r2SCAN with HSE06 band edges run on HfO2 in Pca21, Sc on Hf's site, with the pure elements as reservoirs (remark: not checked against measurements) finished: midgap formation energy = 0.62 eV, most stable charge state with the Fermi level at midgap = -1 e
r2SCAN with HSE06 band edges run on rutile titanium dioxide in P4_2/mnm, #136, substitutional Nb on the Ti site (NbTi), with the pure elements as reservoirs (remark: not checked against measurements) finished: midgap formation energy = 0.21 eV, most stable charge state with the Fermi level at midgap = 1 e
rev-vdW-DF2 with HSE06 band edges run on 4H-silicon carbide in P6_3mc, #186, substitutional Mg on the Si site (MgSi), on the 2a site with 4 C neighbours at a mean 1.88 Å, with the pure elements as reservoirs (remark: a lower state may be missing; not checked against measurements) finished: midgap formation energy = 3.58 eV, most stable charge state with the Fermi level at midgap = -2 e
HSE06 run on CuAu-I Ga0.5Al0.5As, substitutional Zr on the Al site (ZrAl), an ordered alloy, with the pure elements as reservoirs (remark: a hybrid suits this metal reservoir poorly; not checked against measurements) finished: midgap formation energy = 0.94 eV, most stable charge state with the Fermi level at midgap = 1 e, energy of formation for net charge +1 with the electron chemical potential at the VBM = 0.02 eV, energy of formation for net charge 0 with the electron chemical potential at the VBM = 1.23 eV
r2SCAN+rVV10 with HSE06 band edges run on 2H-MoS2 in P63/mmc, interstitial Al, with the pure elements as reservoirs (remark: a lower state may be missing; not checked against measurements) finished: midgap formation energy = 1.23 eV, most stable charge state with the Fermi level at midgap = 1 e
rev-vdW-DF2 with HSE06 band edges run on alpha-silicon nitride, substitutional Sb on the Si site (SbSi), on the 6c site with 4 N neighbours at a mean 1.74 Å, with the pure elements as reservoirs (remark: not checked against measurements) finished: midgap formation energy = 6.22 eV, most stable charge state with the Fermi level at midgap = -1 e
HSE06 run on rutile tin dioxide, substitutional Mn on the Sn site (MnSn), with the pure elements as reservoirs (remark: a hybrid suits this metal reservoir poorly; not checked against measurements) finished: midgap formation energy = 0.32 eV, most stable charge state with the Fermi level at midgap = 0.00 e, energy of formation for net charge +1 with the electron chemical potential at the VBM = 0.01 eV, energy of formation for net charge 0 with the electron chemical potential at the VBM = 0.32 eV, energy of formation for net charge -1 with the electron chemical potential at the VBM = 2.66 eV
r2SCAN with HSE06 band edges run on ordered Sc0.125Al0.875N in Cm, #8, Co at an interstitial site (Co_i), an ordered alloy, with the pure elements as reservoirs (remark: a lower state may be missing; not checked against measurements) finished: midgap formation energy = 4.18 eV, most stable charge state with the Fermi level at midgap = 1 e